Calculated properties

A silicon–yttrium defect pair (Si_Hf–Y_Hf) in ferroelectric orthorhombic hafnium(IV) oxide (charge 0, spin 1/2, about C1 symmetry, nucleus: O with 2 Hf at 1.99 to 2.05 Å and 1 O at 2.19 Å, with the most spin) was studied in HSE (remark: a lower, rearranged state exists; the electron may be partly the host's own), where its ¹⁷O principal hyperfine coupling constant (smallest in magnitude) equals 50.5 MHz, its ¹⁷O principal hyperfine coupling constant (middle by magnitude) equals 52.4 MHz, its ¹⁷O HFC principal value Aii (greatest in magnitude) equals -240 MHz and its core correction A1c to the ¹⁷O Fermi-contact hyperfine coupling equals 83.5 MHz.
the activated complex in the gas-phase protolytic reaction between Sn(CH3)2I2 and HI that yields Sn(CH3)I3 and CH4 (singlet path) was studied in ωB97X-D3(BJ), where its length of the forming H–C bond equals 1.39 Å and its Mayer bond order of the incipient H···C bond equals 0.36.
Within PBE0-D3(BJ) on r2SCAN+rVV10 geometries, one Ar atom in Zr2Al2O7 (amorphous) (at one cell's bottleneck, in a ring of 6 Zr and 6 O atoms, centred 1.05 Å from the nearest atom of the undisturbed glass, closest contact Ar to O 2.49 Å) (remark: not checked against measurements; a learned potential made the glass; bonds of the glass change; one of the path's saddles is unconfirmed, so the barrier may be too low; a lower path may be missing) is found to have an activation energy for permeation, from the gas phase to the top of the easiest path through the glass of 6.70 eV and a migration energy Em (deepest site to the peak of the lowest-barrier path across the glass) of 4.82 eV.
Nb5 cluster on Ag(111) (unreacted with the surface) was studied in RPBE (remark: the same calculation in r2SCAN+rVV10 missed its lab check), where its energy difference between heaped or upright and flat-lying structures (former minus latter) equals -0.36 eV.
F2 adsorbed on hydroxylated β-Ga2O3(010), with 5.8 terminal OH and 5.8 bridging OH per nm² (coverage 0.73 per nm², reacted: split into OHF (with OH from the surface, unbound) and F (on Ga), 1 F-F bond opened) was studied in ωB97M-V//r2SCAN+rVV10 (remark: not checked against measurements; other products may be lower), where its reaction energy for chemisorption from the gas, with reaction at the surface (negative = exothermic) equals -2.37 eV.
Within RPBE on r2SCAN geometries, Y_i in amorphous Ni60Nb40 (relaxed from the largest voids, mean over sites) (remark: not checked against measurements; a learned potential made the glass) is found to have a dissolution energy relative to bulk Y of 1.04 eV and a solution energy at the saddle point of the lowest-barrier hop, relative to bulk Y of 2.80 eV.
Al- and Mo-codoped o-HfO2 (Pca2₁), Al at 6.25% and Mo at 3.12% of the cation sublattice (stress-free, one quasi-random Hf29Al2MoO64 cell, single domain, axis 1 the long one and 3 along the polarization as counted from fluorite) was studied in GGA-PBEsol (remark: not checked against measurements), where its thin-film piezoelectric coefficient d33,f along c, substrate-clamped equals -4.65 pm/V.
Within rev-vdW-DF2//r2SCAN+rVV10, the reaction In-O-H* + SiMe3(NMe2) → In-O-SiMe3* + HNMe2 (next cycle's ligand exchange; following O-H* + InMe3 → O-InMe2* + CH4 and then O-InMe2* + H2O → O-InMe(OH)* + CH4 and then O-InMe(OH)* + H2O → O-In(OH)2* + CH4; the grafted In is bonded to one O and one OH of the surface) on (101) face of α-cristobalite (SiO2) bearing 4.9 single silanols (≡Si–OH) per square nanometre (1.63 nm² cell) (remark: r2SCAN+rVV10 missed its lab check on barriers; a higher saddle may lie on the way; a lower path may exist; the saddle covers only a later part of the step; the saddle covers only part of the step; the starting surface has a lower form) is found to have a transition-state energy relative to the adsorbed products of 1.36 eV.
A C atom (in C9H24N3Zr; bonded to 2 H, N and C; one of 3 alike) of the adsorbed product of the step O-H* + Zr(NEtMe)4 → O-Zr(NEtMe)3* + HNEtMe on a-Ta2O5 (4.7 OH/nm²) (coverage 0.79 per nm²) was studied in r2SCAN ΔSCF on r2SCAN+rVV10 geometries (remark: not checked against measurements; one small patch, and a learned potential made the glass; the surface is metastable, as it has a lower form; the product may have lower forms), where its shift in C 1s binding energy relative to C bonded to 2 H, N and C in gas-phase Zr(NEtMe)4 (TEMAZ) equals -0.72 eV, its initial-state part of the C 1s shift (relative to C bonded to 2 H, N and C in gaseous Zr(NEtMe)4) equals 0.25 eV and its final-state (screening) part of the C 1s shift (relative to C bonded to 2 H, N and C in gaseous Zr(NEtMe)4) equals -0.97 eV.
interstitial O near the HfSiO4/Si(001) interface (0.5 Å into the Si from interface 2, the lower (001) face of Si against HfSiO4, bonded to 3 Si at charge +2, bonded to 2 Si at charge -2) was studied in r²SCAN (remark: one site in one model; shallow levels aren't counted), where its stable charge state throughout the Si band gap equals 0.00 e.
the reaction Al(CH3CH(CH2)CH3)2(CH2CHCH2)* → Al(CH3CH(CH2)CH3)(CH2CHCH2)* + CH3CH(CH2)CH3* on Al-terminated NiAl(100) was studied in harmonic transition-state theory on r2SCAN+rVV10//rev-vdW-DF2 (remark: the same calculation in rev-vdW-DF2 missed its lab check on barriers), where its lg(k_fwd/s⁻¹) at 200 °C equals 6.2, its lg(k_fwd/s⁻¹) at 300 °C equals 7.3, its lg(k_fwd/s⁻¹) at 400 °C equals 8.0, its log10(k_rev/s⁻¹) at 300 °C, per site at unit coverages equals 2.2 and its log10 of the reactive sticking probability at 300 °C equals 0.0.
Within DLPNO-CCSD(T)/CBS//B3LYP-D4 plus ωB97M-V/SMD solvation, the aqueous reaction of NH3 with Si(NH2)3–NH2 (a molecular model of silicon nitride) to cleave the Si–N linkage (3 further explicit waters, etchant at 1 mol/L, associative path) (remark: this method missed its lab check; the change with temperature is unreliable; ωB97M-V's Si-N barriers are far below those from measured etch rates) is found to have a log10 of the reaction rate per bond in 1/s from the Eyring equation at 80 °C with 1 M etchant of -0.3.
Within LAK on r2SCAN geometries, In-doped wurtzite CdS (P6₃mc) with In on 2.78% of the Cd sites (5.5×10²⁰ cm⁻³) (periodic array of neutral dopants, at the undoped r2SCAN+rVV10 lattice, no spin-orbit coupling) (remark: the same calculation in HSE06 missed its lab check) is found to have a Fermi level position above the VBM of 2.785 eV, a shift of the absorption edge to higher energy of 0.922 eV, an electron effective mass from the plasma frequency of 0.398 mₑ and an unscreened plasma frequency of 1.39 eV.
Within RPBE on rescaled r2SCAN geometries, a free-standing [100] nanowire (d = 1.3 nm) of HfSi2 (hafnium disilicide) (Cmcm, no. 63) (30 atoms per repeat, as Hf10Si20) (remark: this method missed its lab check on elements' work functions; partly reconstructed from the ideal cut) is found to have a WF of 4.21 eV.
Within HSE, interstitial Re inside the layer in free-standing monolayer 2H-MoS2 (remark: the same atoms are lower as another defect; such values missed their lab check) is found to have a charge-state transition level (+1/0) referenced to the VBM of 0.86 eV, a charge-state transition level (+1/0) under the CBM of 1.36 eV, a vacuum-aligned ε(+1/0) of -5.51 eV, a charge-state transition level (0/-1) referenced to the VBM of 1.98 eV, a charge-state transition level (0/-1) under the CBM of 0.25 eV and a vacuum-aligned ε(0/-1) of -4.40 eV.
Within RPBE on r2SCAN geometries, yttrium substituting for zirconium (Y_Zr) in ZrC (zirconium(IV) carbide) (Fm-3m, no. 225) (rich limits set by the pure elements or spontaneous vacancies, ignoring other compounds) (remark: not checked against measurements) is found to have a heat of solution of bulk yttrium at the Zr-rich limit of 0.80 eV and a heat of solution of bulk yttrium at the C-rich limit of -0.07 eV.
the reaction Cu(dmap)2* → Cu(CH3N(CH3)CH2CH(CH2)O)(dmap)* + H* on Al-terminated θ-CuAl2(001) precovered with 21.9 Cu per nm² (1.83 nm² cell, dmap: 1-dimethylamino-2-propoxide) was studied in RPBE//rev-vdW-DF2 (remark: the layer has a lower arrangement that the search missed; the surface itself rearranges; the layer is metastable), where its energy of the activated complex relative to the reactant in the gas phase equals 0.14 eV.
Mn4 cluster on Ir(111) (unreacted with the surface) was studied in RPBE (remark: the same calculation in r2SCAN+rVV10 missed its lab check), where its energy difference between heaped or upright and flat-lying structures (former minus latter) equals 1.65 eV.
Within LAK on r2SCAN geometries, a Ga atom (bonded to 5 O; 2.54 Å from the defect) at interstitial H (charge -1; as a hydroxyl; nearest metals Zn at 2.2 Å, Zn at 2.5 Å, Ga at 2.5 Å, Ga at 2.7 Å and Ga at 2.7 Å) in amorphous oxide of Ga and Zn in the atomic ratio 2:1 (remark: such values missed their lab check; a learned potential made the glass; the structure isn't a minimum in HSE06; metals trap two of the electrons; includes a lasting rearrangement of the glass) is found to have a C_Q(⁷¹Ga) of 13.6 MHz.
a near-interface Ge dangling bond backed by three Ge, HfO2 on Ge(001) (0.6 Å into the Ge from interface 1, the upper (001) face of Ge against HfO2, total charge +1, reaction: Ge-H + H on an anion → bare Ge + H2) was studied in HISS (remark: one path at one site in one model; an end point may not be fully relaxed; may include a change elsewhere in the stack; the path dips below its start; the path dips below its end; not checked against measurements), where its energy of the final state relative to the initial state equals 2.35 eV.
An O atom (bonded to 3 In and 1 Ga at 2.09 to 2.29 Å) in amorphous oxide of In and Ga in the atomic ratio 2:1 (defect-free, quenched sample 4) was studied in r²SCAN (remark: such values missed their lab check; a learned potential made the glass), where its ¹⁷O quadrupolar coupling constant C_Q equals 2.81 MHz and its asymmetry ηQ of the quadrupole coupling tensor equals 0.81.
Within PW6B95-D3(BJ)//ωB97X-D3(BJ), gas-phase abstraction from InCl3 by GeH3 to form InCl2 and GeH3Cl is found to have a molar reaction enthalpy ΔrH at T = 298 K of -58.7 kJ mol⁻¹.
Within r²SCAN, AlN (P63mc) with O on 6.25% of the N sites (3.0×10²¹ cm⁻³) (periodic array of neutral dopants, at the undoped r2SCAN lattice, no spin-orbit coupling) (remark: the same calculation in HSE06 missed its lab check) is found to have a m_opt,∥c (undoped host, RBA, matched electron concentration) of 0.472 mₑ and a rigid-band optical mass m*_opt perpendicular to c of the undoped crystal at matched electron density of 0.596 mₑ.
the reaction HfCl4(g) + 3 SiH4(g) → HfSi(s) + 2 SiCl2(g) + 6 H2(g) was studied in optB88-vdW//rev-vdW-DF2 (remark: this method missed its lab check, putting depositions too far uphill), where its ΔE_rxn (electronic) equals 3.69 eV, its ΔrG at 200 °C, pi = 1 bar for every gas equals 1.18 eV, its ΔrG at 300 °C, pi = 1 bar for every gas equals 0.71 eV and its ΔrG at 400 °C, pi = 1 bar for every gas equals 0.23 eV.
Within harmonic transition-state theory on r2SCAN+rVV10//rev-vdW-DF2, decomposition of adsorbed CNH to adsorbed NH and adsorbed atomic carbon on Al/Co-terminated CoAl(110) (remark: the same calculation in rev-vdW-DF2 missed its lab check on barriers; the slab's lower magnetic state isn't used) is found to have a log10(k_rev/s⁻¹) at 300 °C, per site at unit coverages of -1.0.
the reaction Rh(acac)(cod)* → Rh(acac)* + cod* on Rh(111) precovered with 5.1 O per nm² (1.57 nm² cell, acac: acetylacetonate, cod: 1,5-cyclooctadiene) was studied in RPBE//rev-vdW-DF2 (remark: the barrier may be far too high, as the path may not begin at the reactant's lowest pose; the clean surface's value is doubtful; only an estimate, as no saddle converged; it binds differently on the clean surface), where its transition-state destabilization relative to the clean surface, both energies referenced to the gas (positive = less stable) equals 1.18 eV.
Within DD-PBE0 on HSE06 geometries, manganese substituting for zirconium (Mn_Zr) in monoclinic zirconium(IV) oxide (P21/c, no. 14) (charge +1, spin 2, about C1 symmetry, nucleus: Zr with 7 O at 2.04 to 2.28 Å, 3.14 Å from the atom with the most spin) (remark: not checked against measurements) is found to have a CQ(⁹¹Zr) of -21.7 MHz.
diffusion of F within the plane of the Σ3 (111)/[1-10] symmetric tilt GB of FCC Al was studied in r²SCAN (remark: this method missed its lab check), where its segregation energy referenced to the solute's lowest-energy site in bulk Al (negative values favor segregation) equals -0.06 eV.
Within RPBE on r2SCAN+rVV10 geometries, a short-circuited IrAl/PbZr0.5Ti0.5O3/IrAl (001) heterostructure with Ir-terminated IrAl and with PbZr0.5Ti0.5O3 in the tetragonal P4mm phase (17 cation planes thick, ending in (Zr,Ti)O2, ordered alloy, CsCl-type IrAl strained to fit the film, abrupt single-domain model) (remark: the same calculation in HSE06 missed its lab check; the electrode is strained by up to 5.7%; sensitive to the k-mesh; carriers spilled into the film in r2SCAN+rVV10, so barriers and fields reflect a pinned band edge, not the interface) is found to have an electron Schottky barrier height with polarization pointing away from the interface of 0.97 eV, an n-type SBH (polarization into the interface) of -0.25 eV, a p-type Schottky barrier with polarisation pointing away from the interface of 1.54 eV and a depth of the valence-band maximum below the electrode Fermi level (P toward the interface) of 2.76 eV.
Zn-site Na at the 30° Te-core Shockley partial in ZnTe (zinc telluride) (F-43m, no. 216) (Burgers vector 1/6⟨112⟩, line along ⟨110⟩, glide plane (111), lowest core structure found, one defect per 17.3 Å of line) was studied in r²SCAN (remark: this method missed its lab check in Si; the core shifts or is rebuilt, so it depends on the defects' spacing; includes the potential of a charged line, which depends on the cell), where its defect–dislocation binding energy at midgap EF, q = +1 at the core and q = -1 in the bulk, positive for attraction equals 0.14 eV and its dislocation binding energy of the defect with charge -1, positive if attractive equals 0.27 eV.
BP:Be (F-43m, [Be] = 2.7×10²¹ cm⁻³, 6.25% of the B sublattice) (periodic array of neutral dopants, at the undoped r2SCAN lattice, no spin-orbit coupling) was studied in LAK on r2SCAN geometries (remark: not checked against measurements), where its Fermi level depth below the valence band maximum (undoped host, rigid-band approximation, same hole concentration) equals 0.556 eV and its density of states at EF with the host bands unperturbed and EF shifted to give the same hole concentration equals 7.8e+21 per eV per cm³.
Within r2SCAN molecular dynamics, one impact of a neutral 50 eV Ar atom on Si(100)-(2×1), with one F on each dimer atom (incident at 75° from the normal, on a line that passes 0.63 Å from F 1.5 Å above the top and 1.83 Å from F 1.5 Å above the top, slab at 0 K, depths below the host's highest atom, negative above it) (remark: one trajectory, not a mean) is found to have a distance between the projectile and the closest atom at time 25.9 fs of 3.02 Å, a distance between the projectile and the closest atom at time 30.1 fs of 2.90 Å, a distance between the projectile and the closest atom at time 51.1 fs of 2.27 Å, a distance between the projectile and the closest atom at time 60 fs of 1.41 Å, a distance between the projectile and the closest atom at time 72.9 fs of 2.56 Å and a distance between the projectile and the closest atom at time 111.2 fs of 3.28 Å.